With r2SCAN, we obtain for the (111) Zr2CuGeSi3 surface (#63) an E_surf of 1.80 J m⁻².
Calculations on YCrTeO6 (#163) with HSE06 yield a magnetic moment of 0.00 Bohr magnetons per atom.